DFT results

| formula | space group | case | theory | result |
|---|---|---|---|---|
| ordered InAs₀.₂Sb₀.₈ | P4/mmm, no. 123 | - | LDA | a 3.835 Å; c lattice constant 16.62 Å; theoretical density 7.717 g/cm3; ⟨d_NN⟩ 3.150 Å |
| Rh₃Co₇ intermetallic | P3m1, no. 156 | (0001) in-plane biaxial strain of -1% | PBEsol | a 2.538 Å; c lattice constant 20.36 Å; theoretical density 10.54 g/cm3; ⟨d_NN⟩ 2.468 Å; shortest Rh–X distance (X in the first shell) 2.538 Å; maximum first-shell bond length around rhodium 2.710 Å |